| Crystal | Space group | Case | Method | Theoretical bandgap energy [eV] |
|---|---|---|---|---|
| yttrium ruthenium phosphide (YRu4P2) | P4_2/mnm, tetragonal | (001) facet, 7.5 Å film | vdW-DF2 | 0.00 |